Computed values

Within r²SCAN, GaNi16La2 (space group No. 160) is found to have a per-atom electron population of the occupied Ga(4s) states of 1.3, a mean energy of the filled gallium 4s states measured from the Fermi level of -7.65 eV, a per-atom electron population of the occupied Ga(4p) states of 2.5 and a mean energy of the filled gallium 4p states measured from the Fermi level of -4.52 eV.

Within r²SCAN, Li2MnS2 (space group Ibam) is found to have a net magnetic moment μ of 0.0 μ_B/atom.

Within r²SCAN, MgCa2Sr6 (space group No. 136) is found to have a formation energy per atom of 0.0 eV atom⁻¹.

InBa2N (space group No. 63) was studied in r²SCAN+rVV10, where its ⟨q_Bader⟩(Ba) equals 1.21 e, its ⟨q_Bader⟩(In) equals -0.65 e and its ⟨q_Bader⟩(N) equals -1.77 e.